First-principles data

At the r²SCAN shifted to the HSE06 gap level, K2Na2Gd4Nb2O13 [C2/c] shows a RI at 589 nm (57° from the c axis) of 1.92, a refractive index at 589 nm in a direction 30° from the a axis of 1.93 and an index of refraction along b at a wavelength of 589 nm of 1.94. According to r2SCAN meta-GGA, TaZn2In [P4/mmm] has a Ta-5d N(EF) per eV per Ta atom of 0.58, a Zn-3d N(EF) per eV per Zn atom of 0.009, an In-5s N(EF) per eV per In atom of 0.005 and an In-5p N(EF) per eV per In atom of 0.14. At the r2SCAN meta-GGA level, Hf6VBi2 [P-62m] shows a magnetic moment per atom of 0.00 μ_B/atom. According to r²SCAN+rVV10, Y6NiBi2 [P-62m] has an Y-4d N(EF) per eV per Y atom of 0.67, a Ni-3d N(EF) per eV per Ni atom of 0.22, a Bi-6s N(EF) per eV per Bi atom of 0.010 and a Bi-6p N(EF) per eV per Bi atom of 0.075. At the r²SCAN+rVV10 level, CrHfSe4 [P2/m] shows a ħω_p of 2.68 eV, an RMS Fermi velocity of 3.88 ×10⁵ m/s, a ρλ of 28.5 ×10⁻¹⁶ Ω m², a lowest free-carrier plasma energy of 2.16 eV, a maximum plasma energy ħω_p of 3.16 eV and a best-axis ρλ of 21.1 ×10⁻¹⁶ Ω m². At the r2SCAN meta-GGA level, CsK2CuO2 [I4/mmm] shows a shortest Cu–O distance of 1.78 angstrom, a shortest K–O distance of 2.71 angstrom and a shortest Cs–O distance of 3.05 angstrom. At the r2SCAN meta-GGA level, the 237Np Mössbauer spectrum of Na2NpO3 [C2/m] shows an isomeric shift of Np referred to NpAl2 of -9 mm/s. According to r2SCAN meta-GGA, MgTiSiO5 [P1] has an electron effective mass of 4.70 m₀. At the r2SCAN meta-GGA level, BaLa2MgRu [P4/mmm] shows a V/N of 33.8 Å^3/atom. According to HSE06 hybrid DFT, LiScW2O8 [C2/c] has a calculated band-gap energy of 4.91 eV. According to r2SCAN meta-GGA, Y2NiRh4B4 [Fmmm] has an interband imaginary permittivity ε″ at 0.5 eV of 57, an interband imaginary permittivity ε″ at 0.75 eV of 27, an interband imaginary permittivity ε″ at 1 eV of 17, an interband imaginary permittivity ε″ at 1.25 eV of 23, an interband imaginary permittivity ε″ at 1.5 eV of 30 and an interband imaginary permittivity ε″ at 2 eV of 20. According to r2SCAN meta-GGA, CaIr3Si2 [P6/mmm] has a ρλ along the worst axis of 28.5 ×10⁻¹⁶ Ω m².